Calculations on Zr(NEtMe)4 adsorbed on Si(100)-(2×1), with one F on each dimer atom (associative (non-dissociative) adsorption at 0.42 nm⁻²) with ωB97M-V//r2SCAN+rVV10 (remark: not checked against measurements; partly dissociated, with a bond stretched by over 18%; at best metastable, as a reacted form is lower in r2SCAN+rVV10) yield a ΔE_ads (negative means binding) of -1.77 eV. With ωB97M-V//r2SCAN+rVV10, we obtain for C5Me5H adsorbed on hydroxylated α-Al2O3(0001), with 15.3 bridging OH per nm² (associative (non-dissociative) adsorption at 0.73 nm⁻²) (remark: not checked against measurements) a ΔE_ads (negative means binding) of -1.09 eV. Calculations on SiPh(OMe)3 adsorbed on amorphous SiO2 with 4.1 OH per nm² (associative (non-dissociative) adsorption at 0.69 nm⁻²) with HSE06-D3//r2SCAN+rVV10 (remark: the same calculation in r2SCAN+rVV10 missed its lab check; one small patch, and a learned potential made the glass; the surface is metastable, as it has a lower form) yield a ΔE_ads (negative means binding) of -1.64 eV. With r2SCAN+rVV10, we obtain for MeOH adsorbed on bare wurtzite ZnO(10-10) (coverage 0.75 per nm², intact) a ΔE_ads (negative means binding) of -1.44 eV.